Simulation summary

At the DFT-PBEsol level, TiCo$_2$Al$_2$ (#160) shows a DOS near E$_F$ (about ±0.2 eV) of 0.942 states/eV per atom, a degree of spin polarisation around E$_F$ of -21.49 %, a Voigt–Reuss–Hill shear modulus of 37.94 GPa, an E$_{VRH}$ of 104.5 GPa, an elastic stiffness c11 of 217.4 GPa and an elastic stiffness c12 of 76.55 GPa.